Calculated properties

formula	system	theory	E_strained − E_unstrained [meV atom⁻¹]	average of the two in-plane principal stresses (tension taken as positive) [GPa]
zinc-blende AlSb	under biaxial strain of +2% in the (111) plane	PET-MAD-S 1.6+D3(BJ) (machine-learned potential)	8.404	2.204